According to r2SCAN+D4, the (110) surface plane of Al3Ga7 (C2/m, No. 12) (7.7 Å film) has a density of states within about 0.2 eV of the Fermi level of 0.332 states/eV per atom. At the GGA-PBEsol level, the (110) surface of Ir5Pt (P4/mmm) (3.8 Å film) (remark: doubtful) shows a density of states within about 0.2 eV of the Fermi level of 1.760 states/eV per atom. At the DFT-LDA level, the (110) surface plane of AsSn3Te2 (I4/mmm, No. 139) (6.1 Å film) (remark: doubtful) shows a density of states within about 0.2 eV of the Fermi level of 0.439 states/eV per atom. At the GGA-PBEsol level, a (11-20) film of AuBi2As (about 10 Å thick (on the ordered crystal's own axes), with Ni for the outermost Au) (remark: doubtful) shows a density of states within about 0.2 eV of the Fermi level of 0.602 states/eV per atom.